Calculated properties

amorphous InGaZnO$_{4}$ cooled from the melt at 270 K/ps, O atom (bonded to 1 Ga and 2 Zn at 1.82 to 1.97 Å), pristine, quenched model 2 by LAK on r2SCAN geometries (remark: such values missed their lab check; a learned potential made the glass) → C_Q (e²qQ/h) of ¹⁷O 4.01 MHz
Hf$_{0.5}$Zr$_{0.5}$O$_{2}$ (polar orthorhombic, Pca2_1) co-doped with Gd on 12.5% and Ti on 6.25% of cation sites, with charge-compensating vacancies on 3.12% of the O sublattice, no applied stress, one quasirandom Hf$_{13}$Zr$_{13}$Gd$_{4}$Ti$_{2}$O$_{62}$ supercell, lowest-energy route found for polarity inversion of 32 f.u., path unconstrained by PBEsol (remark: not checked against measurements; the polar phase is strongly distorted) → barrier height for polarization switching 57.6 meV per formula unit
bare C54-TiSi2(001), Ga atom (bonded to 3 C, and to Si and Ti of the surface) of intact adsorbed GaMe3, coverage 0.64 per nm² by PBEsol ΔSCF on r2SCAN+rVV10 geometries (remark: its lab check passed, but had no case like this; the thin slab distorts; the surface is metastable, as it has a lower form; its calibration, in a metal, may not carry over; at best metastable, as a reacted form is lower) → Ga 2p3/2 binding energy (referenced to the Fermi level, calibrated to one measured line) 1116.23 eV
amorphous Al$_{2}$O$_{3}$ with 7.2 OH per 100 Å² of surface, reaction BuNH2* → BuNH2 at a full inhibitor layer of butylamine (bound by BuNH2 + OH* → C4H10N* + H2O; 3.6 per nm²), 1.11 nm² periodic slab model by transition-state theory on r2SCAN+rVV10 (remark: this method missed its lab check on layers' densities and losses; no saddle was found; one patch of a glass that a learned potential made; other bonds change too; the loss may only thin the layer; the slab has a lower form) → log10 of the net turnover frequency in s⁻¹ at 150 °C, neglecting competing reactions 3.9, log10 of the net turnover frequency in s⁻¹ at 250 °C, neglecting competing reactions 6.2, log10 of the net turnover frequency in s⁻¹ at 350 °C, neglecting competing reactions 7.8, log10 of the net turnover frequency in s⁻¹ at 450 °C, neglecting competing reactions 9.0
fluorite calcium fluoride, oxygen on the fluorine site by HSE06 → shortest O–Ca bond length, q = -1 2.21 Å, O dopant offset from the lattice site at q = -1 0.00 Å
gaseous TaEtCl2, name: dichloro(ethyl)tantalum by B2GP-PLYP-D3(BJ)//ωB97X-D3(BJ) (remark: the singlet is spin-contaminated, so the true gap may differ much; a ground state's spin is unsure) → singlet–triplet electronic energy gap (E$_{S}$ − E$_{T}$) 0.03 eV
4H-silicon carbide, magnesium on the silicon site, 4H polytype, charge +1, spin 3/2, on the quasi-cubic site of Si, about C3v symmetry, nucleus: C with 4 Si at 1.88 to 1.90 Å, 2.91 Å from the atom with the most spin, mean of 6 alike by HSE06 → isotropic ¹³C hyperfine coupling constant 3.49 MHz, dipolar ¹³C hyperfine coupling constant T (A∥ = a$_{iso}$ + 2T) 2.33 MHz, local spin population from Voronoi analysis 0.064 electrons, spin-up minus spin-down s occupation in the atom's PAW sphere 0.003 electrons, PAW-sphere p spin population of the atom 0.039 electrons
a free-standing (101) film of 5 cation layers cut from tetragonal (P42/nmc) ZrO2, indexed on a 3.6 × 3.6 × 5.2 Å cell, at -3% biaxial strain, bare by r2SCAN on r2SCAN+rVV10 geometries (remark: not checked against measurements) → surface energy (mean of both faces, relative to the equally strained crystal) 1.18 J/m^2, total energy minus that of the strain-free bulk P21/c structure 401.0 meV per cation, E$_{rel}$ of the parent bulk at equal strain (ref. unstrained bulk m-phase, P21/c) 86.1 meV per cation, vacuum-level difference ΔE$_{vac}$ between the two sides (absolute value) 0.01 eV
CoSi(100) (Co/Si termination) with an N,N'-dimethylacetamidinate adlayer, 1.56 nm² cell, Me-amd: N,N'-dimethylacetamidinate by RPBE//rev-vdW-DF2 (remark: not checked against measurements; a forced packing, past saturation) → adsorbate formation energy, averaged over all adsorbates at 5.1/nm², with respect to CH$_{4}$(g), NH$_{3}$(g) and H$_{2}$(g) 7.66 eV
iron–lead neutral-atom pair in isolation, collision treated classically, repulsive wall only, lowest state found, as a function of relative translational energy by scalar-relativistic r2SCAN (remark: not checked against measurements) → σ$_{m}$ at 100 eV 4.80 Å², σ$_{m}$ at 300 eV 3.02 Å², σ$_{m}$ at 1000 eV 1.67 Å², σ$_{m}$ at 3000 eV 0.918 Å²
tetragonal perovskite BTO, silicon on the titanium site, using elemental reference phases for the atomic chemical potentials by rev-vdW-DF2 with HSE06 band edges (remark: the perfect host is probably unstable at 0 K; not checked against measurements) → formation energy (E$_{F}$ = E$_{g}$/2) 2.44 eV, defect charge state q (E$_{F}$ at midgap) 0.00 e
a-Si$_{3}$N$_{4}$ with 4.3 NH$_{2}$/nm² and 4.3 NH/nm², reaction [C6H5O]* + MoO2Cl2 → Cl* + [C6H5O]MoO2Cl at a full inhibitor layer of phenol (bound by phenol → C6H5O* + H*; 1.7 per nm²), surface cell area 1.16 nm², p = 10 Pa by transition-state theory on rev-vdW-DF2//r2SCAN+rVV10 (remark: not checked against measurements; its edge-sharing tetrahedra may be unusually reactive; one patch of a glass that a learned potential made; the slab has a lower form; with estimated vibrations) → log10(k/s⁻¹) from the adsorbed state at 400 °C -1.7
gaseous AsOI2, name: diiodooxoarsenic by B2GP-PLYP-D3(BJ)//ωB97X-D3(BJ) (remark: not checked against measurements) → vertical IP 8.95 eV, adiabatic IP (cation undergoes rearrangement) 8.02 eV, adiabatic electron affinity 4.17 eV
(2×1)-reconstructed Si(100) with one H on every dimer atom after H→Cl exchange of 6.8 per nm², reaction H(surface) + HCl(g) → Cl(surface) + H2(g), in-plane supercell area: 1.18 nm2 by HSE06//r2SCAN+rVV10 (remark: r2SCAN+rVV10 missed its lab check on metals) → mean energy of reaction for building up this coverage from zero -0.60 eV, mean reaction energy between 5.1 nm⁻² and this coverage -0.54 eV
cleavage of bromine from surface-bound SiHBr, with SiH and Br both staying adsorbed, on TaSi$_{2}$(10$\bar{1}$2) terminated by silicon by optB88-vdW//rev-vdW-DF2 (remark: not checked against measurements; the surface itself rearranges) → reaction energy at infinite separation of the adsorbed species -0.29 eV
aqueous conversion of [HfF3(OH)(H2O)2] (octahedral, singlet) to [HfF3(OH)(H2O)3] (capped octahedral, singlet), water gained or lost referenced to the liquid by PBE0-D3(BJ)/SMD//B3LYP-D4 with no outer waters (remark: not checked against measurements) → change in standard Gibbs free energy at 25 °C 33.7 kJ mol⁻¹